At the optB88-vdW//rev-vdW-DF2 level, the dissociation of adsorbed SiI3N(CH3)2 into adsorbed SiI2N(CH3)2 and I on Mo/Si-terminated tetragonal MoSi2(110) (remark: not checked against measurements; an adsorbate has partly split) shows a ΔE of reaction with adsorbates at infinite separation of -1.00 eV.